First-principles data

the barium aluminum fluoride Ba3Al2F12 [Pnnm, #58] was studied in DFT-r2SCAN, where its distance to the next valence band equals 0.00 eV.
Within DFT-r2SCAN, ordered Ba0.8Ca0.2F2 [I4/m, #87] is found to have a distance to the next valence band of 0.00 eV.
Within DFT-r2SCAN, MgSnAs2O8 [C2/m, #12] is found to have a distance to the next valence band of 0.67 eV.
InBi2Se4Cl [C2/m, #12] was studied in r2SCAN+rVV10, where its distance to the next valence band equals 0.00 eV.
Within DFT-r2SCAN, the silver gold selenide AgAuSe [Cmcm, #63] is found to have a distance to the next valence band of 0.70 eV.
CsLiRe2O8 [P-3m1] was studied in DFT-r2SCAN, where its distance to the next valence band equals 0.09 eV.
Li4Tb3BiS8 [R-3m] was studied in DFT-r2SCAN, where its distance to the next valence band equals 0.64 eV.
Within r2SCAN+rVV10, InHgSeI [P3m1, #156] is found to have a distance to the next valence band of 0.37 eV.